Simulation summary

monoclinic Pd2SiGeSe6 in Cm, monoclinic; r2SCANh (remark: doubtful: it includes the strain energy of another functional's geometry); energy of mixing from PdGeSe3 and PdSiSe3 in the C2/m structure 0.562 meV/atom